Calculated properties

compound; symmetry; case; theory; result
Y2PN2; I4/mmm; lattice parameters set to U2PN2 values; PBEsol; "electronic DOS in a window of about ±0.2 eV centered on the Fermi energy 0.969 states/eV per atom; elastic stiffness constant C11 -5.00 GPa; elastic stiffness constant C12 131.6 GPa; elastic stiffness constant C13 178.1 GPa; elastic stiffness constant C33 81.91 GPa; elastic stiffness constant C44 21.16 GPa"
PtZrSe3Te; Pm; -; r2SCAN+rVV10; electronic DOS in a window of about ±0.2 eV centered on the Fermi energy 0.124 states/eV per atom